Crystal	Symmetry	Case	Functional	Result
CrTaS4	P-6m2, no. 187	lattice parameters set to CrTaSe4 values	DFT-LDA	density of states within about 0.2 eV of the Fermi energy 0.595 states/eV per atom; maximum local spin moment 0.000 Bohr magnetons
TiSi	P6_3/mmc, no. 194	-	TPSS	density of states within about 0.2 eV of the Fermi energy 0.257 states/eV per atom
TiTa2NbC4	Cmmm, no. 65	-	r²SCAN	density of states within about 0.2 eV of the Fermi energy 0.322 states/eV per atom
Sb2GaAs3	I-4m2, no. 119	-	GGA-PBE	density of states within about 0.2 eV of the Fermi energy 0.332 states/eV per atom
FePt4Co3	P-4m2, no. 115	(001) biaxial strain, ε = -0.75%	GGA-PBEsol	density of states within about 0.2 eV of the Fermi energy 1.094 states/eV per atom; spin polarisation near the Fermi level -48.09 %; maximum local spin moment 2.757 Bohr magnetons; energy relative to the unstrained structure 1.550 meV atom⁻¹; avg. in-plane stress (+ = tension) -2.708 GPa
IrCo2Pt	C2/m, no. 12	(001) biaxial strain, ε = +1%	GGA-PBEsol	density of states within about 0.2 eV of the Fermi energy 1.274 states/eV per atom; mean magnitude of the group velocity on the Fermi surface 3.106 10⁵ m/s; spin polarisation near the Fermi level -29.39 %; maximum local spin moment 1.768 Bohr magnetons; energy relative to the unstrained structure 3.434 meV atom⁻¹; avg. in-plane stress (+ = tension) 4.340 GPa
Co2Ti2SiGe	P-6m2, no. 187	-	GGA-PBEsol	density of states within about 0.2 eV of the Fermi energy 1.240 states/eV per atom; spin polarisation near the Fermi level -52.12 %; maximum local spin moment 1.079 Bohr magnetons
InGa	Aem2, no. 39	-	GGA-PBEsol	density of states within about 0.2 eV of the Fermi energy 0.233 states/eV per atom
MoReSe4	-	sheet, on the lattice of MoReS4	GGA-PBEsol	density of states within about 0.2 eV of the Fermi energy 0.378 states/eV per atom
Ti2TaCu3	P3m1, no. 156	-	GGA-PBEsol	density of states within about 0.2 eV of the Fermi energy 1.002 states/eV per atom
ZrNb2N3	Immm	-	WC	density of states within about 0.2 eV of the Fermi energy 0.387 states/eV per atom
SrCd2O3	Cmmm, no. 65	lattice parameters set to SrMn2O3 values	GGA-PBE	density of states within about 0.2 eV of the Fermi energy 0.207 states/eV per atom